DFT results

hybrid DFT (HSE06) gives Sc<sub>5</sub>La<sub>3</sub>O<sub>12</sub> in Ia-3d, cubic a volume of 14 Å³ per atom.

hybrid DFT (HSE06) gives CaNaKSiS<sub>4</sub> in I2<sub>1</sub>2<sub>1</sub>2<sub>1</sub>, orthorhombic a volume of 23 Å³ per atom.

r2SCAN+U predicts that V<sub>3</sub>Tl<sub>5</sub>O<sub>12</sub> in Ia-3d, cubic has a volume of 15 Å³ per atom.

DFT (r2SCAN) predicts that PtNiCo in P3<sub>1</sub>12, trigonal has a volume of 12 Å³ per atom.